Compound; Space group; System; Method; Remark; Result
LaAgOTe; P4/nmm; vacant O site (VO); HSE06; further charges may be stable; "transition level above valence band (+2/+1) 0.61 eV; transition level below conduction band (+2/+1) 1.79 eV; transition level above valence band (+1/0) 1.53 eV; transition level below conduction band (+1/0) 0.87 eV"
B-Ta2O5; C2/c; interstitial Au; r2SCAN with HSE06 band edges; further charges may be stable; "transition level above valence band (+4/+3) 1.25 eV; transition level below conduction band (+4/+3) 3.44 eV; transition level above valence band (+3/+1) 1.75 eV; transition level below conduction band (+3/+1) 2.94 eV"
CdSiAsP; I212121; Cd vacancy; DD-RSH-CAM; -; "transition level above valence band (+2/0) 0.08 eV; transition level below conduction band (+2/0) 1.76 eV; transition level above valence band (0/-2) 0.41 eV; transition level below conduction band (0/-2) 1.44 eV"
zircon-type HfSiO4; -; Al–H defect pair (Al_{Si}–H_{i}); r2SCAN; -; "transition level above valence band (+1/0) -0.56 eV; transition level above valence band (0/-2) 4.39 eV"
BaMo3O10; P21/c; N on O's site, site 4e at 0.37 0.12 0.11; r2SCAN with HSE06 band edges; -; "transition level above valence band (+3/+2) 1.88 eV; transition level below conduction band (+3/+2) 1.89 eV"
alpha-GeTe; -; substitutional Sc impurity at the Ge site (ScGe); DD-RSH-CAM; further charges may be stable; "transition level above valence band (+1/0) 0.56 eV; transition level below conduction band (+1/0) 0.00 eV"
ordered Hf0.5Zr0.5O2; Pc; Ga–vacancy defect pair (GaHf–VO), modeled as an ordered alloy; HSE06; -; "transition level above valence band (+2/+1) 0.50 eV; transition level below conduction band (+2/+1) 5.08 eV; transition level above valence band (+1/-1) 3.73 eV; transition level below conduction band (+1/-1) 1.86 eV; transition level above valence band (-1/-2) 5.10 eV; transition level below conduction band (-1/-2) 0.48 eV"
beta-Si3N4; -; substitutional C impurity at the N site (CN); r2SCAN; -; "transition level above valence band (+1/0) 0.30 eV; transition level above valence band (0/-1) 1.51 eV"